First-principles data

NHNH adsorbed on the Mo (110) facet by r2SCAN+rVV10//rev-vdW-DF2 (remark: the same calculation in rev-vdW-DF2 missed its lab check on binding energies) → harmonic free energy of adsorption at 10 Pa (200 °C) -2.69 eV, harmonic free energy of adsorption at 10 Pa (300 °C) -2.43 eV, harmonic free energy of adsorption at 10 Pa (400 °C) -2.17 eV